Simulation summary

| Formula | Symmetry | Case | Theory | Result |
|---|---|---|---|---|
| AlB2As3 | P-3m1, no. 164 | - | PBE+D3(BJ) | cell length a 3.358 Å; lattice constant c 19.87 Å; mass density 4.678 g cm⁻³; average nearest-neighbor distance ⟨dNN⟩ 2.082 Å; shortest Al nearest-neighbour distance 2.118 Å; maximum first-shell bond length around aluminum 2.118 Å |
| HfNbGe2Si2 | C2 | - | DFT (PBE) | cell length a 5.048 Å; b 8.680 Å; lattice constant c 5.125 Å; mass density 8.030 g cm⁻³; average nearest-neighbor distance ⟨dNN⟩ 2.644 Å; cell angle beta (conventional cell) 119.5 degrees |
| terbium vanadium palladium carbide (Tb3VPdC) | P21, no. 4 | - | DFT (PBE) | cell length a 8.053 Å; b 7.660 Å; lattice constant c 8.149 Å; cell angle beta (conventional cell) 90.10 degrees |
| lithium copper indium telluride (LiCuIn2Te4) | I-4, no. 82 | ε_biax = +1% in the (001) plane | DFT (PBEsol) | cell length a 6.316 Å; lattice constant c 12.46 Å; mass density 5.416 g cm⁻³; average nearest-neighbor distance ⟨dNN⟩ 2.645 Å; shortest Te nearest-neighbour distance 2.565 Å; maximum first-shell bond length around tellurium 2.821 Å |
| lead titanium tin sulfide (PbTi2SnS6) | P4/mmm, no. 123 | - | DFT (PBEsol) | cell length a 4.691 Å; lattice constant c 9.389 Å; mass density 4.935 g cm⁻³; average nearest-neighbor distance ⟨dNN⟩ 2.537 Å |
| Sn2CGe | P63mc, no. 186 | ε_biax = -1% in the (0001) plane | DFT (PBEsol) | cell length a 3.859 Å; lattice constant c 13.32 Å; mass density 6.227 g cm⁻³; average nearest-neighbor distance ⟨dNN⟩ 2.309 Å; shortest C nearest-neighbour distance 2.196 Å; maximum first-shell bond length around carbon 2.312 Å |
| gallium aluminum nitride (GaAlN2) | R3m, no. 160 | ε_biax = +3% in the (11-20) plane | DFT (PBEsol) | cell length a 3.199 Å; lattice constant c 15.83 Å; mass density 4.529 g cm⁻³; average nearest-neighbor distance ⟨dNN⟩ 1.932 Å; shortest N nearest-neighbour distance 1.922 Å; maximum first-shell bond length around nitrogen 2.003 Å |
| tantalum molybdenum vanadium carbide (Ta2MoVC4) | R-3m, no. 166 | ε_biax = +1% in the (0001) plane | DFT (PBEsol) | cell length a 3.115 Å; lattice constant c 29.64 Å; mass density 11.13 g cm⁻³; average nearest-neighbor distance ⟨dNN⟩ 2.171 Å; shortest C nearest-neighbour distance 2.137 Å; maximum first-shell bond length around carbon 2.210 Å |
| lanthanum iron carbide (LaFe4C4) | P42/nmc, no. 137 | - | DFT (PBE) | cell length a 4.955 Å; lattice constant c 6.990 Å |
| barium zirconium titanium oxide (Ba2ZrTiO6) | P4/mmm, no. 123 | [001] axis strained uniaxially by -2% | r2SCAN meta-GGA | cell length a 5.812 Å; lattice constant c 4.044 Å; mass density 6.196 g cm⁻³; average nearest-neighbor distance ⟨dNN⟩ 2.179 Å; shortest Ba nearest-neighbour distance 2.884 Å; maximum first-shell bond length around barium 2.906 Å |
| Pt2S2SeTe | C2/m, no. 12 | [010] axis strained uniaxially by +1% | r2SCAN+D3(BJ) | cell length a 12.49 Å; b 3.732 Å; lattice constant c 12.73 Å; mass density 8.473 g cm⁻³; average nearest-neighbor distance ⟨dNN⟩ 2.450 Å; shortest Te nearest-neighbour distance 2.626 Å |
| GeAs2STe3 | - | nanosheet | DFT-LDA | cell length a 3.906 Å; average nearest-neighbor distance ⟨dNN⟩ 2.715 Å; out-of-plane distance between the outermost atoms 9.773 Å |